Computed values

transition-state theory on optB88-vdW//r2SCAN+rVV10 predicts that the reaction O-H* + Ru(EtCp)2 → O-Ru(EtCp)* + EtCpH (Ru(EtCp)2 = bis(ethylcyclopentadienyl)ruthenium) at a full inhibitor layer of (dimethylamino)trimethylsilane (bound by SiMe3(NMe2) + H* → SiC3H9* + C2H7N; 2.8 per nm²), less one molecule per cell, on amorphous SiO2 with 4.1 OH per 100 Å² of surface (10 Pa gas pressure, 1.45 nm² cell) (remark: not checked against measurements; one patch of a glass that a learned potential made; the slab has a lower form; with estimated vibrations) has an Arrhenius activation energy of the reaction from the adsorbed state at 250 °C of 2.40 eV, a log10 of the rate constant from the adsorbed state in s⁻¹ at 250 °C of -12.0, a lg(k_rev/s⁻¹), T = 250 °C of 2.8, an Ea,des of the gaseous product at 250 °C (Arrhenius) of 1.33 eV, a log10 of the desorption rate constant of the gaseous product in s⁻¹ at 250 °C of 4.9 and a log10 of the reactive sticking coefficient at 250 °C of -21.4.

transition-state theory on r2SCAN+rVV10 predicts that the reaction N-H* + MoCl5 → N-MoCl4* + HCl at a full inhibitor layer of dichlorodimethylsilane (bound by SiMe2Cl2 + H* → SiC2H6Cl* + HCl; 2.6 per nm²), less one molecule per cell, on amorphous Si3N4, surface groups: 4.3 NH2/nm² + 4.3 NH/nm² (10 Pa gas pressure, 1.16 nm² cell) (remark: not checked against measurements; its edge-sharing tetrahedra may be unusually reactive; one patch of a glass that a learned potential made; the slab has a lower form; with estimated vibrations) has an Arrhenius activation energy of the reaction from the adsorbed state at 400 °C of 1.13 eV, a log10 of the frequency factor for reaction of the adsorbed molecule in s⁻¹ at 400 °C of 13.2, a log10 of the rate constant from the adsorbed state in s⁻¹ at 400 °C of 4.8, a lg(k_rev/s⁻¹), T = 400 °C of 5.1 and a log10 of the reactive sticking coefficient at 400 °C of -5.5.

transition-state theory on rev-vdW-DF2//r2SCAN+rVV10 predicts that the reaction Hf(NMe2)4 → C8H23HfN4* + H* (by C-H scission; Hf(NMe2)4 = tetrakis(dimethylamido)hafnium) at a full inhibitor layer of aniline (bound by aniline → C6H6N* + ½ H2; 1.9 per nm²) on clean (0001) surface of ruthenium (10 Pa gas pressure, 1.57 nm² cell) (remark: not checked against measurements; with estimated vibrations) has an Arrhenius activation energy of the reaction from the adsorbed state at 250 °C of 0.40 eV, a log10 of the rate constant from the adsorbed state in s⁻¹ at 250 °C of 9.2, a lg(k_rev/s⁻¹), T = 250 °C of 9.1 and a log10 of the reactive sticking coefficient at 250 °C of -5.0.